Simulation summary

WC gives strontium tin sulfide (SrSn2S3) [P-3m1, trigonal] (remark: doubtful: it includes the strain energy of another functional's geometry) a formation enthalpy of -1.0 eV atom⁻¹.